First-principles data

[r2SCAN+rVV10] 3R-molybdenum(IV) telluride (space group #160), (0001) biaxial strain, ε∥ = +3%, ε⊥ = 0: average nearest-neighbor distance = 2.749 angstrom, min. Mo–1NN distance = 2.749 angstrom, first-shell Mo bond distance (max.) = 2.750 angstrom
[HSE06] MnRu2Bi (space group Fm-3m), on the lattice of MnRu2Sb: lowest optical phonon frequency at Γ (imaginary shown as negative) = 197.1 cm⁻¹
[PBEsol] Sn2Pb2MgSe5 (space group #160): lowest optical phonon frequency at Γ (imaginary shown as negative) = 37.14 cm⁻¹
[r2SCAN] ZnFr2F5 (space group #123), +2% strain applied along the [110] axis (remark: doubtful: the average over energy may be far from the value at the Fermi level itself, and can even change the other way): N(E) within ~0.2 eV of EF = 0.882 states/eV per atom